When the reaction Ru(EtCp)* + H2 → RuH* + EtCpH on amorphous SiO2 with 4.1 OH per nm², carrying the product of O-H* + Ru(EtCp)(dmpd) → O-Ru(EtCp)* + Hdmpd (in-plane cell area 1.45 nm²) is calculated with r2SCAN+rVV10 (remark: not checked against measurements; a structure isn't fully relaxed; one patch of a glass that a learned potential made; the precursor's own reaction is doubtful; the reference surface isn't in its lowest form; the reference surface relaxed to a lower form; the slab has a lower form), the reaction energy (from the separated reactants to the separated products) is 3.79 eV and the desorption energy of the gaseous product is 3.89 eV.

We ran rev-vdW-DF2//r2SCAN+rVV10 on the etch step (*Br)2(*O)3AlBr → the surface without it + AlBr3(g) (AlBr3 leaving; once the site has reacted with 3 HBr) on clean (0001) face of α-phase Al2O3 (A_cell = 1.37 nm²) (remark: not checked against measurements; other bonds change too; the products lie above the transition state; the saddle covers only part of the step) and found that its overall barrier (largest rise from any state to a later one, desorption included) is 5.52 eV.

We ran hybrid DFT (HSE06) on the point defect Mg_{Sn} in tetragonal rutile SnO2 (charge +1, spin 3/2, about Cs symmetry, nucleus: Sn with 6 O at 2.06 to 2.10 Å, 4.26 Å from the atom with the most spin, mean of 2 alike) (remark: a lower, rearranged state exists; the ground state is unsure) and found that its net spin on the atom (in its Voronoi cell) is 0.000 electrons and its net d spin on the atom (in its PAW sphere) is 0.001 electrons.

We ran harmonic transition-state theory on optB88-vdW//rev-vdW-DF2 on the reaction TiCpCl3* + H* → TiCpCl2* + HCl* on Si-terminated C49-TiSi2(021) (axes a < c < b) (remark: the same calculation in rev-vdW-DF2 missed its lab check on barriers; only an estimate, as no saddle converged) and found that its log10 of the forward rate constant in s⁻¹ (200 °C, per site at unit coverages) is 2.9, its log10 of the forward rate constant in s⁻¹ (300 °C, per site at unit coverages) is 4.7 and its log10 of the forward rate constant in s⁻¹ (400 °C, per site at unit coverages) is 6.0.

When the reaction O-H* + HfI4 → O-HfI3* + HI on OH-covered Cu2O(100) (5.6 bridging OH per nm²), a model for native Cu oxide (1.43 nm² supercell, gas pressure 10 Pa) is calculated with transition-state theory on r2SCAN+rVV10 (remark: this method missed its lab check on sticking probabilities; includes a rearrangement of the surface; with estimated vibrations), the log10 of the prefactor of the reaction from the adsorbed state in s⁻¹ (250 °C) is 12.4 and the log10 of the rate constant of the reaction from the adsorbed state in s⁻¹ (250 °C) is 2.4.

When the reaction Ru(dmbd)(CO)3* → Ru(CH3C(CH)C(CH2)CH3)(CO)3* + H* on Ru(0001) precovered with 5.0 O per nm² (1.59 nm² cell, dmbd: 2,3-dimethylbutadiene) is calculated with RPBE//rev-vdW-DF2, the activation barrier from the adsorbed reactant is 1.23 eV and the energy of the transition state relative to the gas-phase reactant is 1.00 eV.

When CHCHCHCCH* dissociation into CHCHCH* and CHC* on the Hf/N-terminated HfN(100) surface is calculated with rev-vdW-DF2 (remark: the program warned about an electronic state), the C-C distance in the transition state (breaking bond) is 2.18 Å, the magnitude of the transition state's imaginary frequency (rigid slab) is 186 cm-1, the net Bader charge on the adsorbate in the transition state is -2.25 e and the zero-point correction to the forward barrier is -0.06 eV.

We ran r2SCAN on r2SCAN+rVV10 geometries on a t-HfO2 (101) slab in vacuum (P42/nmc, 5 cation layers) (each surface loses 1 O per 45 Å² cell and gains 2 Cl per O lost, hkl referred to a 3.6 × 3.6 × 5.2 Å cell) (remark: not checked against measurements) and found that its surface energy (mean of both faces, relative to the crystal and free HCl and H2O at 0 K) is 0.57 J/m2, its energy relative to the bulk monoclinic (P21/c) phase and free HCl and H2O at 0 K is 305.7 meV per cation, its energy of the crystal that it was cut from relative to the bulk monoclinic (P21/c) phase is 147.5 meV per cation, its energy change from the bare film (per O replaced by 2 Cl, taking up HCl and giving off H2O, negative if favorable) is -2.089 eV and its magnitude of the difference between its faces' vacuum levels is 0.00 eV.